ordered Hf0.5Zr0.5O2 (#7), Mg-La pair (Mg_Hf–La_Hf), polar orthorhombic phase, Hf and Zr in alternate (001) planes, charge 0, spin 1/2, about C1 symmetry, nucleus: Zr with 7 O at 2.05 to 2.27 Å, 2.09 Å from the atom with the most spin / HSE06 (remark: a lower, rearranged state exists; the isotropic part is numerically unsure by about 3 MHz; the isotropic part lacks core polarization) / isotropic ⁹¹Zr HFCC 14.6 MHz
monoclinic ZrO2, C-C pair (C_O–C_O), charge -1, spin 1/2, on the O site with 4 Zr at a mean 2.21 Å and the O site with 3 Zr at a mean 2.09 Å, about C1 symmetry, nucleus: Zr with 6 O at 2.11 to 2.21 Å and 1 C at 2.41 Å, 2.95 Å from the atom with the most spin / HSE06 (remark: hardly checked against measurements for such a metal; this charge is never the stable one; much of the isotropic part may be the PAW potential's error; the isotropic part is numerically unsure by about 3 MHz; the orbital term is left out, and may be large; the isotropic part lacks core polarization) / isotropic ⁹¹Zr HFCC -38.2 MHz